KTiS2 (R-3m), (11-20) biaxial strain, ε = +3% by MACE-MPA-0 (machine-learned potential) → E_strained − E_unstrained 12.42 meV per atom, average in-plane stress (tensile positive) 3.003 GPa